cubic TaCoAgAl (F-43m, no. 216), on the lattice of TaRuAgAl; DFT-LDA; magnetic moment 0.00 μB per atom
Ca2SnTe3 (P-3m1); r²SCAN; formation energy from the elements -1.34 eV per atom
monoclinic Eu2CN2Cl2 (C2/m, no. 12); DD-r2SCANH; largest atomic spin magnetic moment 6.635 μB
orthorhombic Co2Pt2NiAl5 (Amm2, no. 38), +2.4% uniaxial strain along [010]; r²SCAN; magnetic moment 0.17 μB per atom
rhombohedral GaBiS2 (R-3m, no. 166); MACE-MPA-0 (machine-learned potential); K_0 43 GPa
orthorhombic Nb2RuIrO8 (Imm2, no. 44), +1.5% biaxial strain in the (001) plane; r²SCAN; largest atomic spin magnetic moment 0.727 μB; average in-plane stress (σ_xx + σ_yy)/2 (tensile > 0) 5.687 GPa
tetragonal FeCo4Ni4 (I4/mmm, no. 139); PET-OMat-S (machine-learned potential) (remark: without LO-TO splitting); ω_max(Γ) 268 1/cm
NiAg2Mn2O6 (R-3); GGA-PBEsol (remark: not the ground state; doubtful); hole effective mass (harmonic mean over directions) 4.800 mₑ
triclinic C10H8Cl2F2N2Pt (P-1, no. 2); HSE06+D3(BJ); average electron effective mass 3.14 mₑ
Sc5CuSe6S2 (R3m), -0.5% biaxial strain in the (0001) plane; GGA-PBEsol; strain energy per atom 0.401 meV/atom; average in-plane stress (σ_xx + σ_yy)/2 (tensile > 0) -0.497 GPa
NaLiV2Se3S (C2/m), +1.5% biaxial strain in the (001) plane; r²SCAN; average electron effective mass 0.89 mₑ
trigonal Mg5ZnSe3Te3 (P3m1, no. 156); HSE; calculated minimum vertical band gap 2.526 eV; hole effective mass (harmonic mean over directions) 0.385 mₑ